PET-OMat-S (machine-learned potential) gives Nb2IrPt5 (I4/mmm, No. 139) (-1% uniaxial strain parallel to [100]) a min. optical phonon freq. at Γ (imag. as negative) of 63.25 cm^-1.
PET-OMAD-S (machine-learned potential) gives Be2ZnHgS4 (P-42m, No. 111) (ε_biax = +1% in the (001) plane) a strain energy per atom of 1.148 meV per atom and an average of the two in-plane principal stresses (tension taken as positive) of 1.004 GPa.
rVV10 gives NbSn3S8 (P-3m1, No. 164) (external pressure of 2 GPa) a cell volume per atom of 22.0 Å³ per atom.
PET-OMat-S (machine-learned potential) predicts that Cd3ZnS3Te (P3m1) (-1.5% biaxial strain in the (0001) plane) has a min. optical phonon freq. at Γ (imag. as negative) of 25.81 cm^-1.
PBEsol predicts that Be2CdZn3Te6 (P3m1, No. 156) (under +4.5% shear between [1-100] and [11-20]) (remark: without LO-TO splitting) has a highest-frequency Γ mode without LO–TO splitting of 483 cm^-1.
LDA gives Pd7Co (Fm-3m, No. 225) a net magnetic moment μ of 0.52 μB per atom.
PBEsol gives FeRuB2 (Imm2, No. 44) an electronic density of states near the Fermi level (within about 0.2 eV) of 0.434 states/eV per atom, an average band velocity magnitude at EF of 4.069 10⁵ m/s, a shear modulus (VRH average) of 150.9 GPa, a Young's modulus (Voigt–Reuss–Hill average) of 387.4 GPa, a Poisson's ratio νH in the Hill approximation of 0.283 and a polycrystalline P-wave velocity of 7.889 km s⁻¹.
HSE06 predicts that TiPtAu (P4/nmm) has an E_form of -0.83 eV per atom.
PBE0 gives Cu2CdSiO4 (C2/m, No. 12) a Debye characteristic temperature from elastic data of 434.5 K.
HISS predicts that MgZrIrIn (F-43m, No. 216) has a calculated smallest valence-to-conduction band gap at the same k-point of 1.978 eV.
HSE06 predicts that Ba3Mg2Cu2As4 (P-3m1) has a min. optical phonon freq. at Γ (imag. as negative) of 47.14 cm^-1.
PET-MAD-S 1.6+D3(BJ) (machine-learned potential) predicts that MgHg7SSe7 (P3m1, No. 156) (remark: without LO-TO splitting) has a highest-frequency Γ mode without LO–TO splitting of 302 cm^-1.